First-principles data

Compound & System & Functional & Remark & Result \\
\hline
Cu solute at the Σ9(114)[1$\bar{1}$0] STGB in fcc Rh & 1.23 nm² per solute atom & r²SCAN & not checked against measurements; the host has moments that may be an artifact; the fracture surfaces are metastable & free-surface segregation energy from a substitutional site in bulk Rh (negative if bound) (solute left where the cleavage finds it) -0.53 eV \\
Ti at the coincidence interface of Rh(111) with N-terminated TiN(111) & one solute atom per 1.00 nm², matched at 16:13 surface cells, rotated by 13.9°, TiN strained by -0.4% and -0.4% & r²SCAN & not checked against measurements; an idealized interface, with no sites tried inside the TiN; the host has moments that may be an artifact & free-surface segregation energy from a substitutional site in bulk Rh (negative if bound) (solute on the Rh fracture surface) -0.32 eV \\